DFT results

gate stack of 6 nm HfO2 on 1.25 nm SiO2 with isolated Zr dopants in the HfO2 | HSE06 trap levels in a multiphonon trap-assisted tunnelling and Tsu-Esaki device model | log10 gate leakage (A/cm^2) -6.21